Calculated properties

According to hybrid DFT (HSE06), the titanium–strontium complex (TiHf–SrHf) in polar orthorhombic hafnium oxide [Pca2_1, No. 29] has an association energy (Sr_Hf^2- + Ti_Hf^0 ⇌ (Sr_Hf-Ti_Hf)^2-, isolated defects minus complex) of 0.30 eV, an association energy (Sr_Hf^2- + Ti_Hf^- ⇌ (Sr_Hf-Ti_Hf)^3-, isolated defects minus complex) of -0.16 eV and an association energy (Sr_Hf^2- + Ti_Hf^2- ⇌ (Sr_Hf-Ti_Hf)^4-, isolated defects minus complex) of -0.65 eV.